{"compound": "In5N3As2", "space_group": "R-3m, no. 166", "system": "(11-20) slab, 6.9 Å film", "method": "DFT (PBEsol)", "work function [eV]": 4.53}
{"compound": "In5NiY3", "system": "slab cut parallel to the (10-10) plane, about 13 Å thick (on the ordered crystal's own axes), with Cd for the outermost In", "method": "HISS", "work function [eV]": 3.46}
{"compound": "Cu3Ba2Se2O2", "space_group": "I4/mmm, no. 139", "system": "(100) slab, 6.0 Å film", "method": "DFT (PBEsol)", "remark": "doubtful", "work function [eV]": 3.84}
{"compound": "Ga2Ni2Sr", "space_group": "P4/nmm, no. 129", "system": "(100) slab, 4.2 Å film", "method": "hybrid DFT (HSE06)", "work function [eV]": 2.34}
{"compound": "Ni3Ge4", "space_group": "C2/m, no. 12", "system": "(001) slab, 9.3 Å film", "method": "DFT (PBEsol)", "work function [eV]": 4.54}
{"compound": "HgEu", "space_group": "Pm-3m, no. 221", "system": "(110) slab, 13.4 Å film", "method": "HISS", "work function [eV]": 2.94}
{"compound": "ZrSc2YSb2", "space_group": "I4mm, no. 107", "system": "(100) slab, 8.3 Å film", "method": "DFT (PBEsol)", "work function [eV]": 3.47}
{"compound": "NiTe", "space_group": "R3m, no. 160", "system": "(11-20) slab, 5.2 Å film", "method": "hybrid DFT (HSE06)", "work function [eV]": 4.92}
{"compound": "Cu2SrAs2", "system": "slab cut parallel to the (100) plane, about 11 Å thick (on the ordered crystal's own axes)", "method": "DFT (PBEsol)", "work function [eV]": 3.95}
{"compound": "ZnV4GeC2", "space_group": "P-6m2, no. 187", "system": "(11-20) slab, 5.9 Å film", "method": "hybrid DFT (HSE06)", "work function [eV]": 3.90}
{"compound": "Y2Ag2Sn", "space_group": "P4/mbm", "system": "(100) surface, 11.4 Å film", "method": "DFT (PBEsol)", "work function [eV]": 3.29}
{"compound": "AuPd2Y2", "space_group": "P4/mbm, no. 127", "system": "(100) slab, 11.1 Å film", "method": "DFT (r2SCAN)", "work function [eV]": 3.23}
{"compound": "La2NBi", "space_group": "P4/nmm, no. 129", "system": "(100) slab, 7.2 Å film", "method": "DFT (r2SCAN)", "work function [eV]": 2.87}
{"compound": "RuNb8", "space_group": "I4/mmm, no. 139", "system": "(101) slab, 6.1 Å film", "method": "GAM", "work function [eV]": 3.57}
{"compound": "BiNaK2", "space_group": "P63/mmc, no. 194", "system": "(10-10) slab, 14.8 Å film", "method": "DFT (PBEsol)", "work function [eV]": 2.52}
{"compound": "CrGe", "space_group": "P6/mmm, no. 191", "system": "(10-10) slab, 18.6 Å film", "method": "DFT (PBEsol)", "work function [eV]": 4.50}
{"compound": "Ag3Ni2PtO6", "space_group": "C2/m, no. 12", "system": "(010) slab, 13.5 Å film", "method": "DFT (r2SCAN)", "work function [eV]": 5.24}
{"compound": "Sc5SbSe4", "space_group": "Immm, no. 71", "system": "(010) slab, 9.7 Å film", "method": "hybrid DFT (HSE06)", "work function [eV]": 3.15}
{"compound": "Zn3Au2Rh", "space_group": "P4/mmm, no. 123", "system": "(110) slab, 4.3 Å film", "method": "DFT (r2SCAN)", "remark": "doubtful", "work function [eV]": 4.68}
{"compound": "Zn2IrMg", "space_group": "I-4m2, no. 119", "system": "(100) slab, 5.6 Å film", "method": "DFT (LDA)", "work function [eV]": 3.96}
{"compound": "AlCu2Co2", "space_group": "I4/mmm, no. 139", "system": "(001) slab, 21.3 Å film", "method": "DFT (LDA)", "work function [eV]": 4.89}
{"compound": "Hf2ZnC", "space_group": "P63/mmc", "system": "(10-10) surface, 11.2 Å film", "method": "DFT (PBEsol)", "work function [eV]": 3.96}
{"compound": "NiAu8", "space_group": "I4/mmm", "system": "(001) surface, 4.0 Å film", "method": "PBEsol+SOC", "work function [eV]": 5.46}
{"compound": "Nb", "space_group": "Cccm, no. 66", "system": "(001) slab, 21.6 Å film", "experimental value": "Nb (bcc, Im-3m): work function 4.02 eV (single crystal, (001) face)", "method": "HSE12s+SOC", "work function [eV]": 4.65}
{"compound": "Ta6CrRu", "space_group": "I4/mmm", "system": "(100) surface, 6.7 Å film", "method": "DFT (r2SCAN)", "work function [eV]": 4.66}
{"compound": "Zn5AuNi6", "space_group": "P2/m, no. 10", "system": "(001) slab, 18.7 Å film", "method": "vdW-DF-cx", "remark": "doubtful: the cell's symmetry or starting geometry may have kept it from a lower structure", "work function [eV]": 4.72}
{"compound": "PtNi8", "space_group": "I4/mmm", "system": "(100) surface, 3.7 Å film", "method": "DFT (PBEsol)", "work function [eV]": 4.56}
{"compound": "AlCuNiIr", "system": "slab cut parallel to the (110) plane, about 8 Å thick", "method": "optB86b-vdW", "work function [eV]": 5.04}
{"compound": "InMg2SrGe", "space_group": "I4mm, no. 107", "system": "(100) slab, 4.5 Å film", "method": "hybrid DFT (HSE06)", "work function [eV]": 3.06}
{"compound": "La4RhPd", "space_group": "P4/mcc", "system": "(101) surface, 7.1 Å film", "method": "DFT (r2SCAN)", "work function [eV]": 2.74}
{"compound": "PdSbF6", "space_group": "Fm-3m", "system": "(001) surface, 8.3 Å film", "method": "WC", "remark": "doubtful: this method may have relaxed the cell to another structure than the given one", "work function [eV]": 7.37}
{"compound": "Pt2Fe3", "system": "slab cut parallel to the (001) plane, about 9 Å thick ({100} on the underlying cubic axes), with Ru for the outermost Fe", "method": "vdW-DF-cx+SOC", "work function [eV]": 5.41}